DFT results

Formula, Space group, Theory, Remark, Result
FeRh₄Ir₄, I4/mmm, r2SCAN meta-GGA, -, energy of formation -0.05 eV per atom
Sr₅NpN₅, C2, HSE06 hybrid DFT, -, calculated least direct gap 1.56 eV
BaBeCl₄, Pnna, r²SCAN+rVV10, -, energy of formation -2.38 eV per atom
Na₃Mn₂ThSe₆, C2/m, r2SCAN meta-GGA, -, states at Fermi level with spin-orbit coupling 0.32 per eV per atom
Ba₂Au₃ZnGe₄, P-4m2, r2SCAN meta-GGA, "metallic, and in good metals electrons carry most of the heat", bulk over shear modulus 2.34; longitudinal sound speed 3.54 km/s; transverse sound speed 1.85 km/s; mean sound speed 2.07 km/s; Debye temperature 218 K; minimum lattice thermal conductivity 0.51 W/(m K)
Au₄Zn₂AlSn, R-3m, r2SCAN meta-GGA, -, mean Bader charge (Au) -0.94 e; mean Bader charge (Zn) 0.60 e; mean Bader charge (Al) 1.93 e; mean Bader charge (Sn) 0.63 e
W₃MoSe₄S₄, P-6m2, r²SCAN+rVV10, -, field gradient Vzz (Mo) -5.92 ×10²¹ V/m²; field gradient's asymmetry (Mo) 0.00; quadrupole coupling size (Mo) 3.15 MHz; highest NQR line (Mo) 0.945 MHz
CaVO2(PO4), P21/c, r2SCAN meta-GGA, -, field gradient Vzz (Ca) 2.23 ×10²¹ V/m²; field gradient's asymmetry (Ca) 0.82; quadrupole coupling size (Ca) 2.20 MHz; highest NQR line (Ca) 0.438 MHz; field gradient Vzz (V) -7.08 ×10²¹ V/m²; field gradient's asymmetry (V) 0.62
Ag₂ScInS₄, I-4, r2SCAN meta-GGA, -, bulk over shear modulus 5.03; longitudinal sound speed 4.18 km/s; transverse sound speed 1.66 km/s; mean sound speed 1.88 km/s; Debye temperature 193 K; minimum lattice thermal conductivity 0.50 W/(m K)
Mn9(PO4)8, P-1, r²SCAN+U, -, net moment 0.06 μB per atom
Mg₅Au₃Sn, P6₃/mcm, r2SCAN meta-GGA, -, unscreened plasma energy of free electrons 5.19 eV; least unscreened plasma energy over polarisations 4.99 eV; lowest plasmon 11.02 eV; plasmonic quality −ε1/ε2 at 633 nm 1.7; sunlight absorbed by an opaque piece 18 %; daylight through a 10 nm film 24 %
Sc₂Zn₃Ge₃, Pmmm, r2SCAN meta-GGA, -, colour CIELAB (L*) 85; colour CIELAB (a*) -1; colour CIELAB (b*) 0.00; colour CIELAB (C*) 1